Calculated properties

| formula | symmetry | functional | result |
|---|---|---|---|
| CoMoRu4 | R3, no. 146 | PET-OMat-S (machine-learned potential) | GH 140.0 GPa; Hill Young's modulus EH 359.0 GPa; elastic stiffness constant C11 461.7 GPa; elastic stiffness constant C12 181.9 GPa; elastic stiffness constant C13 171.6 GPa; elastic stiffness constant C33 498.9 GPa |
| Cd4MgSeTe4 | R3m, no. 160 | HSE12s | computed Eg 1.45 eV |